Calculated properties

When an O atom (bonded to 1 In, 1 Ga and 1 Zn at 1.84 to 2.09 Å) in InGaZnO4 in a low-density amorphous state at 5.24 g/cm³ (defect-free, quenched sample 7) is calculated with r²SCAN (remark: such values missed their lab check; a learned potential made the glass), the ¹⁷O quadrupole coupling C_Q (eQV_zz/h) is 5.71 MHz and the quadrupolar asymmetry parameter ηQ is 0.64.